DFT results

| Formula | Space group | Theory | Mean imaginary part of the interband dielectric function from 800 to 2500 nm |
|---|---|---|---|
| molybdenum rhodium boride (Mo3RhB3) | Cmcm | DFT-r2SCAN | 56 |
| Y-Pd-Sn compound YPdSn3 | Cmmm | DFT-r2SCAN | 29 |
| lithium copper silicide (LiCu2Si) | Fm-3m | DFT-r2SCAN | 6.8 |
| TaAlB | Cmcm | DFT-r2SCAN | 15 |
| Zr-Zn-Ga compound Zr2Zn2Ga | C2/m | DFT-r2SCAN | 36 |
| tantalum boride (Ta3B2) | P4/mbm | DFT-r2SCAN | 30 |
| Rh-Pd-Zn compound RhPd2Zn3 | P4/mmm | DFT-r2SCAN | 25 |
| Hf3ZrGe2 | Fmm2 | DFT-r2SCAN | 24 |